Task: estimate the r2SCAN-D4//ωB97X-D3(BJ) result for the gas-phase dissociative ionization e⁻ + IrOBr3 → IrBr3 + O⁺ + 2 e⁻ (remark: not checked against measurements).
Answer: reaction threshold energy from thermochemistry at 0 K 18.01 eV

Q: What does B2GP-PLYP-D3(BJ)//ωB97X-D3(BJ) give for the gas-phase dissociative ionization e⁻ + GeH3(OMe) → GeH3 + OCH3⁺ (rearranged) + 2 e⁻ (remark: not checked against measurements)?
A: The reaction threshold energy from thermochemistry at 0 K is 10.92 eV.